DFT results

tetragonal silicon disulfide in I-42d, neutral sulfur vacancy (V_{S}), 24-atom cell, Si-rich by PW91 → defect formation energy 1.22 eV
TaMoS4 in P-6m2, neutral Mo vacancy, under +1% of biaxial strain in the (0001) plane, 24-atom cell, from the pure elements by optB88-vdW (remark: doubtful: it includes the strain energy of another functional's geometry) → defect formation energy 6.39 eV
TaLi2SbO6 in R3, neutral lithium vacancy (V_{Li}) (site 1 of 2), 40-atom cell, from the pure elements by MACE-MPA-0 (machine-learned potential) → defect formation energy 3.62 eV
zinc germanium nitride in P3m1, neutral antisite zinc on the germanium sublattice (Zn_{Ge}), 36-atom cell, from the pure elements by PBEsol → defect formation energy 0.41 eV
elpasolite cesium sodium yttrium fluoride, neutral interstitial sodium (Na_{i}), 30-atom cell, from the pure elements by PET-OMat-S+D3(BJ) (machine-learned potential) → defect formation energy 1.08 eV
Au2In3Sn in R3m, neutral In interstitial, 24-atom cell, from the pure elements by RPBE (remark: doubtful: it includes the strain energy of another functional's geometry) → defect formation energy 2.47 eV
hcp palladium, neutral carbon in an interstitial position (C_{i}), 36-atom cell, from the pure elements by PET-OMat-S (machine-learned potential) → defect formation energy 0.12 eV
ordered InAs0.25P0.75 in P-43m, neutral arsenic vacancy (V_{As}), 32-atom cell, from the pure elements by r2SCAN → defect formation energy 3.16 eV
ordered W0.5Mo0.5S2 in P-6m2, neutral sulfur vacancy (V_{S}) (next to 3 W), 24-atom cell, from the pure elements by PBE+D3(BJ) → defect formation energy 3.48 eV
ordered Ge0.5Si2.5N4 in R-3m, neutral antisite germanium on the silicon sublattice (Ge_{Si}) (6-fold site), 28-atom cell, from the pure elements by PBE → defect formation energy 2.84 eV
kochkarite (Bi4PbTe7), neutral antisite bismuth on the tellurium sublattice (Bi_{Te}) (site 3 of 4), 36-atom cell, from the pure elements by PET-OMat-S (machine-learned potential) (remark: doubtful: it includes the strain energy of another functional's geometry) → defect formation energy 0.67 eV
ordered Ge0.1875Si0.8125 in Pm, neutral antisite germanium on the silicon sublattice (Ge_{Si}) (site 12 of 13), 32-atom cell, Si-rich by MACE-MPA-0 (machine-learned potential) → defect formation energy -0.01 eV
zinc telluride in I-4m2, neutral tellurium vacancy (V_{Te}), under -1.2% of biaxial strain in the (001) plane, 32-atom cell, Zn-rich by MACE-MPA-0 (machine-learned potential) → defect formation energy 1.96 eV
SnCSi6 in P-42m, neutral carbon vacancy (V_{C}), 32-atom cell, from the pure elements by PBE → defect formation energy 0.47 eV
HfCa6O8 in Fm-3m, neutral oxygen vacancy (V_{O}) (6-fold site), 30-atom cell, from the pure elements by PBEsol → defect formation energy 7.07 eV
hexagonal Na3Bi in P63/mmc, neutral Bi vacancy, 24-atom cell, Bi-rich by LDA (remark: doubtful: it includes the strain energy of another functional's geometry) → defect formation energy 1.60 eV